crystal & symmetry & system & functional & remark & result & measured \\
\hline
Co(CO)$_4$(g) = Co(s) + 4 CO(g) & - & - & rev-vdW-DF2 & this method missed its lab check, putting depositions too far uphill & electronic energy of reaction 2.36 eV; reaction Gibbs energy at 200 °C with all gaseous species at partial pressures of 1 bar 0.28 eV; reaction Gibbs energy at 300 °C with all gaseous species at partial pressures of 1 bar -0.11 eV; reaction Gibbs energy at 400 °C with all gaseous species at partial pressures of 1 bar -0.50 eV & - \\
α-cristobalite SiO2(101) with 4.9 single silanols per nm² & - & band of the symmetric Si-O stretch of O bonded to C and Si (mixed with the skeletal bend at Si bonded to C and three O; the higher in wavenumber of 2 such; one mode per cell) at the reacting site after the step O-H* + SiPh(OMe)3 → O-SiPh(OMe)2* + MeOH, 1.6 nm² cell & rev-vdW-DF2 & the product may have lower forms & average bond length for the stretching mode 1.654 angstrom & - \\
p(2×2) asymmetric-dimer reconstruction of clean Si(100) & - & C atom (in C4H13N2Si; bonded to 3 H and N; C-N 1.49 Å; one of 3 alike) of reacted SiH(NMe2)3 (split into C4H13N2Si (on Si) and C2H6N (on Si)), surface coverage 0.85 nm⁻² & r2SCAN ΔSCF on r2SCAN+rVV10 geometries & not checked against measurements; other products may be lower & C 1s XPS chemical shift vs. gas-phase SiH[N(CH3)2]3 (C bonded to 3 H and N) 0.35 eV; initial-state C 1s CLS (ref.: C bonded to 3 H and N in gas-phase TDMAS, SiH(NMe2)3) 2.11 eV; final-state (screening) part of the C 1s shift (relative to C bonded to 3 H and N in gaseous SiH(NMe2)3) -1.76 eV & - \\
clean ruthenium (0001) surface & - & bis(cyclopentadienyl)ruthenium adsorbed on a full inhibitor layer of bis(dimethylamino)dimethylsilane (bound by SiMe2(NMe2)2 → SiC6H17N2* + ½ H2; 1.9 per nm²), A = 1.57 nm² per cell & rev-vdW-DF2//r2SCAN+rVV10 & not checked against measurements & adsorption energy of the intact molecule, negative when bound -0.66 eV & - \\
amorphous InGaZnO4 & - & metal with a share of the trapped electrons at an O vacancy holding one H (charge -1; with two electrons trapped on metals) & HSE06 ΔSCF on r2SCAN geometries & not checked against measurements; a learned potential made the glass; some sites may ionize in a larger cell; some sites include a lasting rearrangement of the glass; most sites are probably less stable than at charge +1 & 1σ of the Zn 2p CLS (N = 19 sites with Zn as that atom) 0.35 eV & - \\
tetragonal Mo$_3$B$_2$ & P4/mbm & - & r2SCAN meta-GGA & - & a-axis length 6.0109 angstrom; c-axis lattice parameter 3.1444 angstrom & a = 6, c = 3.15 Å (U3Si2 type) \\
twin boundary with (413) boundary plane in MoSi$_2$ (C11b structure) & - & - & DFT (PBEsol) & not checked against measurements & work of separation into two free surfaces 3.37 J m-2 & - \\
cubic yttrium(III) oxide & - & Si-for-Y substitution next to an Al-for-Y substitution, charge state -1, C1 symmetry & PBEsol at r2SCAN's lattice & the structure may be metastable in r2SCAN & defect bond length d_Si-O (shortest) 1.744 angstrom; ⟨d(Al–O)⟩ over 3 O neighbors of the defect Al 1.836 angstrom & - \\
elementary reaction Ir(acac)3(ads) + O(ads) → Ir(CH$_3$C(O)CC(CH$_3$)O)(acac)2(ads) + OH(ads) on the Ir(111) surface & - & acac: acetylacetonate & harmonic transition-state theory on r2SCAN+rVV10//rev-vdW-DF2 & the same calculation in rev-vdW-DF2 missed its lab check on barriers; the barrier may be far too high, as the path may not begin at the reactant's lowest pose & log10(k$_f$/s⁻¹) at 200 °C, per site at unit coverages -2.2; log10(k$_f$/s⁻¹) at 300 °C, per site at unit coverages 0.6; log10(k$_f$/s⁻¹) at 400 °C, per site at unit coverages 2.6; log10 of the reverse rate constant in s⁻¹ at 300 °C, per site at unit coverages -7.0 & - \\
adsorbate-free Mo(110) & - & surface Mo atom (bonded to 10 Mo, and to C and O of the adsorbate; 0.1 Å above the adsorbate-free surface's top heavy atom; one of 2 alike) beside intact adsorbed CO, surface coverage 0.89 nm⁻² & PBEsol ΔSCF on r2SCAN+rVV10 geometries & - & Mo 3d5/2 binding energy (referenced to the Fermi level, calibrated to one measured line) 227.80 eV; Mo 3d5/2 CLS relative to the substrate component -0.09 eV & - \\
bond scission of adsorbed NH$_3$ that gives NH$_2$* and H* on platinum (111) & - & - & harmonic transition-state theory on optB88-vdW//rev-vdW-DF2 & the same calculation in rev-vdW-DF2 missed its lab check on barriers & log10 of the forward rate constant in s⁻¹ at 200 °C -0.3; log10 of the forward rate constant in s⁻¹ at 300 °C 1.9; log10 of the forward rate constant in s⁻¹ at 400 °C 3.5; log10 of the reverse rate constant in s⁻¹ at 300 °C, per site at unit coverages 7.5; common logarithm of the reaction probability per molecule striking the surface from the gas at 300 °C -4.0 & - \\
SiMe3(NMe2) adsorbed on bare W(110) & - & coverage 0.88 per nm², intact & vdW-DF2 & the same calculation in r2SCAN+rVV10 missed its lab check & adsorption energy E$_{ads}$ (negative = exothermic) -0.63 eV & - \\
baddeleyite (zirconium oxide) & - & Sb-for-Zr substitution, in the q = +1 charge state & DFT (PBEsol) & - & Sb–O distance (5th nearest O atom) 2.07 angstrom; Sb–O stretching force constant for the 5th nearest O atom 6.0 eV/Å²; Sb–O distance (6th nearest O atom) 2.13 angstrom; Sb–O stretching force constant for the 6th nearest O atom 1.7 eV/Å²; Sb–O distance (7th nearest O atom) 2.35 angstrom; Sb–O stretching force constant for the 7th nearest O atom -2.7 eV/Å² & - \\
bare RuAl (110) substrate & - & Cl atom (bonded to Mo, and to Ru of the surface) of intact adsorbed MoOCl4, surface coverage 1.00 nm⁻² & r2SCAN ΔSCF on r2SCAN+rVV10 geometries & not checked against measurements; at best metastable, as a reacted form is lower & chemical shift of the chlorine 2p3/2 binding energy relative to chlorine bonded to molybdenum in MoOCl$_4$ vapour, corrected by adding the work function of the adsorbate-free surface -2.80 eV; initial-state component of the Cl 2p3/2 binding energy shift with respect to Cl bound to Mo in gaseous MoOCl$_4$, vacuum-referenced by adding the adsorbate-free surface's work function -0.33 eV; final-state contribution to the Cl 2p3/2 core-level shift relative to Cl bonded to Mo in gas-phase MoOCl$_4$, with the work function of the adsorbate-free surface added -2.47 eV & - \\
gas-phase reaction GeH3(iBu) → GeH4 + Me2C=CH2 & - & - & transition-state theory on CCSD(T)//PBE0-D3(BJ) & not checked against measurements & base-10 logarithm of the high-pressure limiting rate constant (in s⁻¹) at 200 °C -28.9; base-10 logarithm of the high-pressure limiting rate constant (in s⁻¹) at 300 °C -21.6; base-10 logarithm of the high-pressure limiting rate constant (in s⁻¹) at 400 °C -16.4 & - \\
antipolar o-HfO$_2$ (Pbca) with 12.5% of cation sites occupied by Ga and 12.5% by Ta & - & fully relaxed, single Hf$_{24}$Ga$_4$Ta$_4$O$_{64}$ SQS & r2SCAN meta-GGA & not checked against measurements & shortest edge length of the pseudo-cubic unit cell 4.960 angstrom; middle pseudocubic lattice parameter 5.026 angstrom; maximum pseudocubic lattice parameter 5.178 angstrom & - \\
beta-gallia & C2/m & Cu-for-Ga substitution, charge 0, spin 1, on the Ga site with 6 O at a mean 2.00 Å, about Cs symmetry, nucleus: O with 2 Ga at 1.84 to 1.94 Å and 1 Cu at 1.97 Å, 1.97 Å from the atom with the most spin, mean of 2 alike & HSE06 hybrid DFT & - & oxygen-17 hyperfine interaction tensor eigenvalue closest to zero -15.7 MHz; oxygen-17 hyperfine interaction tensor eigenvalue with the middle absolute value -15.9 MHz; largest-magnitude principal value of the ¹⁷O hyperfine tensor -61.3 MHz; core-polarization contribution to the ¹⁷O isotropic hyperfine coupling constant 12.1 MHz & - \\
sinoite (disilicon dinitride oxide) & - & Cu-for-Si substitution & DD-RSH-CAM & a charge may not be stable; this method missed its lab check & lowest stable charge state q -3 e & - \\
NH$_3$ on β-Si$_3$N$_4$(0001) with 6.0 F and 6.0 NH per nm² & - & associative (non-dissociative) adsorption at 0.67 nm⁻² & RPA@PBEsol//r2SCAN+rVV10 & not checked against measurements & adsorption energy E$_{ads}$ (negative = exothermic) -0.34 eV & - \\
the reaction Al(CH3)* + H* → Al* + CH4* on Al/Ir-terminated IrAl(110) & - & - & rev-vdW-DF2 & - & length of the breaking Al-C bond in the transition state 2.15 angstrom; C–H distance in the transition state, forming bond 1.41 angstrom; imaginary frequency of the transition state (magnitude, rigid slab) 1316 cm^-1; transition-state net Bader charge of the adsorbate 1.30 e; zero-point energy contribution to the forward activation barrier -0.02 eV & - \\
(110)-oriented rutile GeO$_2$ whose fluorinated surface holds 5.6 terminal and 5.6 bridging F ligands per square nanometre & - & etch step *GeF + *O + HF(g) + H2O(g) → *GeF-F + *O-H + H2O(g) (HF splitting its H-F bond over GeF and O, with H2O as the proton's relay), surface area of 1.07 nm² per cell & r2SCAN+rVV10 & not checked against measurements; sensitive to the slab's thickness & total co-adsorption energy of the two molecules in the initial state, negative for binding -0.95 eV & - \\
SiCl$_2$I$_2$(a) → SiClI$_2$(a) + Cl(a) on the (110) face of CsCl-prototype RuSi terminated by both Ru and Si & - & - & RPBE//rev-vdW-DF2 & not checked against measurements & reaction energy E$_{rxn}$, non-interacting separate adsorbates -0.91 eV & - \\
gas-phase dissociation Ru(EtCp)Et → Ru(EtCp) + C2H5 & - & - & r2SCAN-D4//ωB97X-D3(BJ) & not checked against measurements & bond dissociation energy (BDE) at 0 K 3.11 eV & - \\
amorphous multicomponent oxide with In, Ga and Zn cations in a mole ratio of 1:1:2 & - & O atom (bonded to 1 In and 2 Ga; 2.95 Å from the defect) at interstitial H (charge -1; as a hydroxyl; nearest metals Zn at 2.6 Å, Zn at 2.6 Å, Ga at 2.6 Å, Ga at 2.6 Å and In at 2.9 Å) & HSE06 on r2SCAN geometries & such values missed their lab check; a learned potential made the glass; metals trap two of the electrons, and in HSE06 such forms are almost never as stable as charge +1; includes a lasting rearrangement of the glass & ¹⁷O quadrupolar coupling constant C_Q 5.43 MHz & - \\
Ni(Me-amd) adsorbed on Al/Ni-terminated NiAl(110) precovered with 4.3 CN per nm² & - & 0.94 nm² cell, Me-amd: N,N'-dimethylacetamidinate & rev-vdW-DF2 & the surface itself rearranges; the search may have missed a lower arrangement of the layer & minimum bond length from adsorbed-species nickel to surface aluminum 2.36 angstrom; shortest adsorbate-surface Ni-Ni bond length 2.42 angstrom; minimum bond length from adsorbed-species nitrogen to surface aluminum 1.97 angstrom; nickel–nitrogen bond length in the adsorbate 1.86 angstrom; longest C–N bond in the adsorbed species 1.47 angstrom; d(C–C) in the adsorbate 1.50 angstrom & - \\
amorphous In-Ga-O with In:Ga = 2:1 & - & O atom (bonded to 2 In and 1 Ga; 2.77 Å from the defect) at interstitial H (charge -1; as H on metal; nearest metals In at 1.8 Å, In at 2.2 Å, Ga at 2.3 Å, In at 2.6 Å and Ga at 3.5 Å) & r2SCAN meta-GGA & such values missed their lab check; a learned potential made the glass; usually not the lowest form at this charge; the sign means little, as η is near 1 & ¹⁷O quadrupolar coupling constant C_Q -3.35 MHz; EFG tensor asymmetry 0.93 & - \\
interstitial Cl in amorphous In-Ga oxide (In:Ga = 1:5) & - & at a site where it rests at charge -1 as a chloride ion, with Cl bonded to In at 2.54 Å, Ga at 2.66 Å, Fermi level at the conduction band minimum, against ½Cl2 & DD-PBE0 & a learned potential made the glass; not checked against measurements; one site in one model & defect formation energy, q = -1 -1.22 eV & - \\
isolated neutral Al–Tl atom pair & - & lowest electronic state found, head-on collision, vs. center-of-mass energy & scalar-relativistic ωB97M-V & not checked against measurements & closest-approach distance at 300 eV 0.821 angstrom; closest-approach distance at 1000 eV 0.575 angstrom; closest-approach distance at 3000 eV 0.3997 angstrom & - \\
loss of one H atom from adsorbed CH$_3$CHC to the Co/Si-terminated CoSi(100) surface, leaving CH$_2$CHC* and H* & - & - & rev-vdW-DF2 & this method missed its lab check & activation energy from the adsorbed reactant 0.57 eV & - \\
Rh(CH2CCH2)(CO)2 adsorbed on Si-terminated MnP-type RhSi(011) (axes b < a < c) & - & - & rev-vdW-DF2 & - & net charge of the adsorbed species by Bader analysis -1.54 e; adsorption-induced work function change at a coverage of one adsorbate per 1.58 nm² 0.15 eV; highest unscaled harmonic adsorbate frequency ω$_{max}$ 3003 cm^-1 & - \\
tetragonal Ta$_4$N$_3$ & I4/mmm & Ru at an interstitial site, ordered alloy & PBEsol on r2SCAN geometries & not checked against measurements & impurity formation energy of Ru with μ_Ru = E$_{bulk}$(Ru) 5.93 eV & - \\
dimerized Si$_{0.5}$Ge$_{0.5}$(100) with OH at the Si end and H at the Ge end of each dimer, on alternating sides of the row & - & etch step (*Ge)2(*GeH)Si(OH) + HF(g) + H2O(g) → (*Ge)2(*GeH)SiF + H2O(g) + H2O(g) (HF replacing OH, with H2O as the proton's relay), at the silicon atom that originally has one 1.66 Å Si-O bond and 2.39, 2.39 and 2.46 Å Si-Ge bonds, losing the 1.66 Å bond, 1.22 nm² per cell & HSE06-D3(BJ)//r2SCAN+rVV10 with a ωB97M-V cluster correction & r2SCAN+rVV10 missed its lab check on barriers; one random arrangement of the alloy; the saddle covers only part of the step & reaction barrier measured from the adsorbed initial state 0.63 eV; energy of the transition state with respect to the infinitely separated reactants -0.53 eV; reverse activation energy relative to the adsorbed products 0.63 eV; overall reaction barrier, taken as the greatest climb from any state to a later one on the energy profile including desorption 0.80 eV & - \\